DFT results

| crystal | symmetry | theory | result |
|---|---|---|---|
| O₃PbTc | Cmc2₁, orthorhombic | r2SCAN | cell volume per atom 13.8 Å^3/atom |
| Bi₃Rh₂Sr₃ | Cmcm, orthorhombic | r2SCAN+rVV10 | cell volume per atom 27.8 Å^3/atom |
| F₈OV₂ | Cc, monoclinic | r2SCAN+U+rVV10 | cell volume per atom 12.1 Å^3/atom |
| Al₂BaCaLi₂N₄ | P2₁/c, monoclinic | r2SCAN | bulk modulus 91 GPa |